Computed values

[hybrid DFT (HSE06)] monoclinic Ga₂O₃, tellurium substituting for oxygen, 3-coordinate O site, mean O–Ga bond length 1.91 Å, spin-only moments 1 μB (charge +3) and 0 μB (charge +2) (remark: one charge is never the lowest (negative U); the host also self-traps holes; such barriers missed their lab check, and real ones can be far lower): height of the crossing point above the initial-state minimum in the configuration coordinate diagram, hole capture at q = +2 = 0.06 eV, hole capture barrier from Marcus theory (initial charge state +2) = 0.04 eV
[DD-r2SCAN] zincblende Si₀.₅Ge₀.₅, niobium substituting for silicon, ordered alloy, total magnetic moment 0 μB for q = +1 and 1 μB for q = 0 (remark: one vibration describes it poorly; such barriers missed their lab check, and real ones can be far lower): height of the crossing point above the initial-state minimum in the configuration coordinate diagram, hole capture at q = 0 = 0.27 eV
[HISS] diamond cubic Si, substitutional gallium adjacent to substitutional platinum, μ_tot(q = 0) = 1 μB, μ_tot(q = -1) = 0 μB (remark: the spin is unsure; from an extrapolated curve; such barriers missed their lab check, and real ones can be far lower): height of the crossing point above the initial-state minimum in the configuration coordinate diagram, electron capture at q = 0 = 0.16 eV
[hybrid DFT (HSE06)] alpha-Al₂O₃ (R3̄c), phosphorus substituting for aluminum, μ_tot(q = -3) = 1 μB, μ_tot(q = -4) = 0 μB (remark: one charge is never the lowest (negative U); an unsure charge correction; such barriers missed their lab check, and real ones can be far lower): height of the crossing point above the initial-state minimum in the configuration coordinate diagram, electron capture at q = -3 = 0.12 eV, activation barrier for capture of an electron at charge -3, Marcus model = 0.10 eV
[DFT (r2SCAN)] baddeleyite-type HfO₂, gold at an interstitial site, μ_tot(q = +2) = 1 μB, μ_tot(q = +1) = 0 μB (remark: one charge is never the lowest (negative U); one vibration describes it poorly; the host also self-traps holes; such barriers missed their lab check, and real ones can be far lower): height of the crossing point above the initial-state minimum in the configuration coordinate diagram, hole capture at q = +1 = 0.01 eV, hole capture barrier from Marcus theory (initial charge state +1) = 0.01 eV
[hybrid DFT (HSE06)] alpha-quartz SiO2 (P3221), P on Si's site, net spin 0 μB at charge +1 and 1 μB at charge 0 (remark: one charge is never the lowest (negative U); such barriers missed their lab check, and real ones can be far lower): height of the crossing point above the initial-state minimum in the configuration coordinate diagram, hole capture at q = 0 = 1.01 eV
[DFT (r2SCAN)] beta-Si3N4 (P63/m), Ag on Si's site, net spin 2 μB at charge -1 and 1 μB at charge -2 (remark: from an extrapolated curve; such barriers missed their lab check, and real ones can be far lower): height of the crossing point above the initial-state minimum in the configuration coordinate diagram, hole capture at q = -2 = 0.57 eV
[HISS] wurtzite GaN, rhodium at an interstitial site, μ_tot(q = +2) = 1 μB, μ_tot(q = +1) = 2 μB (remark: from an extrapolated curve; such barriers missed their lab check, and real ones can be far lower): height of the crossing point above the initial-state minimum in the configuration coordinate diagram, hole capture at q = +1 = 0.26 eV
[DD-r2SCAN] monoclinic InGaZnO₄ (P2/m), nitrogen substituting for oxygen, ordered-cation cell, O site, neighbours 2 Ga + 2 Zn, d_avg = 1.99 Å, M = 1 μB (q = +2), M = 2 μB (q = +1), metastable at q = +1 (remark: one charge is never the lowest (negative U); from an extrapolated curve; such barriers missed their lab check, and real ones can be far lower): height of the crossing point above the initial-state minimum in the configuration coordinate diagram, electron capture at q = +2 = 0.07 eV, activation barrier for capture of an electron at charge +2, Marcus model = 0.10 eV, hole capture barrier from Marcus theory (initial charge state +1) = 1.79 eV
[DD-r2SCAN] 4H-SiC (P63mc), P on C's site next to a vacancy of Si, on the hexagonal site of Si and the quasi-cubic site of C, net spin 0 μB at charge -1 and 1 μB at charge -2, in a metastable form at charge -2 (remark: the same atoms are lower as another defect; a lower electronic state was found; such barriers missed their lab check, and real ones can be far lower): height of the crossing point above the initial-state minimum in the configuration coordinate diagram, electron capture at q = -1 = 0.04 eV, activation barrier for capture of an electron at charge -1, Marcus model = 0.05 eV, hole capture barrier from Marcus theory (initial charge state -2) = 2.10 eV
[hybrid DFT (HSE06)] zincblende GaAs, nickel substituting for gallium, μ_tot(q = 0) = 3 μB, μ_tot(q = -1) = 2 μB (remark: a real capture probably passes through an excited state; such barriers missed their lab check, and real ones can be far lower): height of the crossing point above the initial-state minimum in the configuration coordinate diagram, hole capture at q = -1 = 0.00 eV
[HISS] m-ZrO₂, rhenium substituting for zirconium, spin-polarized, total moment 0 μB at charge state -3 and 1 μB at charge state -4, not the lowest-energy structure but a metastable one at charge state -3 (remark: one charge is never the lowest (negative U); a lower electronic state was found; such barriers missed their lab check, and real ones can be far lower): height of the crossing point above the initial-state minimum in the configuration coordinate diagram, electron capture at q = -3 = 0.02 eV, activation barrier for capture of an electron at charge -3, Marcus model = 0.02 eV